{"compound": "hexagonal GeO2", "system": "P-vacancy pair (PGe–VO), charge -1, atom: O with 1 P at 1.48 Å, part of the defect", "method": "PBEsol ΔSCF on r²SCAN geometries", "remark": "such values missed their lab check", "O 1s core-level shift relative to the perfect crystal [eV]": -1.33}
{"compound": "a-In–Ga–Zn–O with cation ratio In:Ga:Zn = 2:1:1", "system": "O atom (of those within 4 Å) whose 1s level changes most at an O vacancy holding one H (charge -1; with two electrons trapped on metals)", "method": "r²SCAN ΔSCF", "remark": "not checked against measurements; a learned potential made the glass; without the cell's charged background, about 0.2 eV higher per unit of positive charge; most sites may ionize in a larger cell; some sites aren't minima in HSE06; some sites include a lasting rearrangement of the glass; most sites are probably less stable than at charge +1", "mean O 1s binding-energy shift of the 3 sites coordinated by 3 In and 1 Zn, referenced to the mean for O in the defect-free film [eV]": -0.34, "O 1s XPS binding-energy shift from the element's average in the defect-free film (mean over the 5 sites with a bonding environment of 1 In, 1 Ga and 1 Zn) [eV]": -0.32}
{"compound": "amorphous In-Zn-O with In:Zn = 2:1", "system": "O atom (neighbours Zn at 1.95 Å (which has 5 O), In at 2.10 Å (6 O), In at 2.20 Å (5 O), In at 2.36 Å (6 O); 2.47 Å from the defect) at interstitial H (charge -1; as H on metal; nearest metals Zn at 2.0 Å, In at 2.0 Å, Zn at 2.0 Å, Zn at 2.3 Å and Zn at 3.1 Å)", "method": "HSE06 ΔSCF on r²SCAN geometries", "remark": "not checked against measurements; a learned potential made the glass; it may ionize in a larger cell; usually not the lowest form at this charge; without the cell's charged background, about 0.2 eV higher per unit of positive charge", "core-electron binding energy shift ΔCEBE of O 1s from the O mean in the defect-free film [eV]": -0.53}
{"compound": "cubic Y2O3", "system": "Ge-vacancy pair (GeY–VY), charge -2, on the Y site with 6 O at 2.28 Å and the Y site with 6 O at 2.25 to 2.33 Å, atom: O with 3 Y at 2.13 to 2.24 Å, 2.6 Å from the defect", "method": "PBEsol ΔSCF on r²SCAN geometries", "remark": "such values missed their lab check", "O 1s core-level shift relative to the perfect crystal [eV]": -1.20}
{"compound": "bare W(110)", "system": "O atom (in CO; bonded to C, and to W of the surface; one of 2 alike) of the adsorbed product of the step Co(C5H5)(CO)* → Co(C5H5)* + CO* (earlier: CoCp(CO)2 dissociates at its bond to CO), coverage 0.88 per nm²", "method": "PBEsol ΔSCF on r²SCAN+rVV10 geometries", "remark": "not checked against measurements; the product may have lower forms", "EB(O 1s) plus adsorbate-free surface work function, minus EB of O bonded to C in gaseous CoCp(CO)2 [eV]": -2.98}
{"compound": "Al2O3 film on (0001)-oriented 4H-SiC", "system": "O atom (bonded to 4 Al at 1.87 to 2.20 Å; 4.7 Å from the defect's centre; 4.0 Å into the amorphous Al2O3 from the interface at the C face (000-1) of 4H-SiC) at an O vacancy (charge +2; 1.8 Å into the amorphous Al2O3 from the interface at the C face (000-1) of 4H-SiC) in a stack", "method": "HSE06 ΔSCF", "remark": "atoms' shifts narrowly missed their lab check; one small model of the interface; includes a wider rearrangement of the stack; atoms move off their sites", "O 1s core-level shift (CLS) referenced to the same atom in the defect-free cell [eV]": 1.83}
{"compound": "GeO2 on Ge(001)", "system": "O atom (bonded to 2 Ge at 1.73 to 1.75 Å with an angle of 129°; 2.7 Å from the defect's centre; 4.0 Å into the amorphous GeO2 from the interface) at an O vacancy (charge 0; 1.5 Å into the amorphous GeO2 from the interface) in a stack", "method": "PBEsol ΔSCF on HSE06 geometries", "remark": "atoms' shifts narrowly missed their lab check; one small model of the interface", "EB − ⟨EB⟩ for O 1s (average taken inside the amorphous GeO2 without the defect) [eV]": -0.49, "O 1s binding energy shift due to initial-state effects, relative to the line averaged over the interior of the amorphous GeO2 before the defect is introduced [eV]": -0.19, "final-state contribution to the O 1s core-level shift relative to the mean line inside defect-free amorphous GeO2 [eV]": -0.30}
{"compound": "amorphous SiO2 with a monoclinic HfO2(001) overlayer", "system": "O atom (bonded to 1 H at 0.98 Å, 1 Si at 1.68 Å and 1 Hf at 2.33 Å; bonded to the added H; 1.5 Å into the amorphous SiO2 from the interface) at an O vacancy with added 2 H (charge +4; 0.1 Å into the amorphous SiO2 from the interface) in a stack", "method": "HSE06 ΔSCF", "remark": "atoms' shifts narrowly missed their lab check; one small model of the interface; the passivant doesn't stay bonded at the defect; includes this model's interface dipole", "O 1s binding energy shift with respect to the average peak position within the monoclinic HfO2 without the defect [eV]": 4.17}
{"compound": "amorphous In-Zn-O with In:Zn = 1:2", "system": "O atom (neighbours Zn at 1.94 Å (which has 4 O), Zn at 1.97 Å (4 O), Zn at 2.00 Å (4 O), In at 2.19 Å (4 O); 3.15 Å from the defect) at an O vacancy (charge 0; the missing O was bonded to 1 In and 3 Zn; nearest metals Zn at 1.6 Å, In at 1.6 Å, Zn at 2.2 Å, Zn at 2.8 Å and In at 3.3 Å)", "method": "HSE06 ΔSCF on r²SCAN geometries", "remark": "not checked against measurements; a learned potential made the glass; it may ionize in a larger cell", "core-electron binding energy shift ΔCEBE of O 1s from the O mean in the defect-free film [eV]": -0.28}
{"compound": "bare Cu(111)", "system": "O atom (in C4FeO4; bonded to C; one of 4 alike) of reacted Fe(CO)5 (split into C4FeO4 (on Cu) and CO (on Cu)), coverage 1.14 per nm²", "method": "PBEsol ΔSCF on r²SCAN+rVV10 geometries", "remark": "not checked against measurements; other products may be lower", "ΔEB(O 1s) + Φ(adsorbate-free surface), relative to the average over 5 O bonded to C in gaseous Fe(CO)5 [eV]": -3.49}
{"compound": "non-crystalline SiO2 carrying 4.1 fluorine atoms per nm² of surface", "system": "O atom (bonded to H and P; donating an H bond to F) of intact adsorbed BuPO3H2, at a coverage of 0.69/nm²", "method": "PBEsol ΔSCF on r²SCAN+rVV10 geometries", "remark": "not checked against measurements; one small patch, and a learned potential made the glass; the surface is metastable, as it has a lower form", "core-level O 1s binding-energy shift (relative to O bonded to H and P in gaseous BuPO3H2) [eV]": 0.85}
{"compound": "amorphous In-Zn-O with In:Zn = 1:5", "system": "O atom (neighbours Zn at 1.89 Å (which has 3 O), Zn at 1.98 Å (4 O), Zn at 2.13 Å (4 O), Zn at 2.15 Å (4 O); 1.61 Å from the defect) at an O vacancy (charge +2; the missing O was bonded to 4 Zn; nearest metals Zn at 1.9 Å, Zn at 1.9 Å, Zn at 2.1 Å, Zn at 2.3 Å and Zn at 3.4 Å)", "method": "LAK ΔSCF on r²SCAN geometries", "remark": "not checked against measurements; a learned potential made the glass; includes a lasting rearrangement of the glass; without the cell's charged background, about 0.2 eV higher per unit of positive charge", "core-electron binding energy shift ΔCEBE of O 1s from the O mean in the defect-free film [eV]": 0.68}